When Mg on the Co site at the Σ11 (113)[1-10] symmetric tilt grain boundary of fluorite-structured CoSi$_2$ (segregant areal density 2.13 nm^-2) is calculated with DFT (r2SCAN), the nearest-neighbor Mg-Co distance (shortest) is 2.60 Å, the nearest-neighbor Mg-Si distance (shortest) is 2.60 Å and the grain boundary expansion relative to the clean boundary, measured along the boundary normal is -0.05 Å.